Calculated properties

We ran HSE06//r²SCAN+rVV10 on the reaction HF(g) → HF(surface, split or whole) on initially bare diamond(100), with symmetric dimers (2×1), after adsorbing 7.9 HF per nm² (surface area of 1.01 nm² per cell) (remark: r2SCAN+rVV10 missed its lab check on metals; r2SCAN+rVV10's magnetism here may be an artefact) and found that its mean reaction energy between zero coverage and this coverage is -3.15 eV and its mean energy change of the reaction on going from 4.0 nm⁻² to this coverage is -3.10 eV.